Simulation summary

Calculations on SrPd5Ge2 (space group Immm, no. 71) with r2SCAN yield a SC transition temperature (mu star = 0.10) of 0.38 K and a SC transition temperature (mu star = 0.16) of 0.00 K.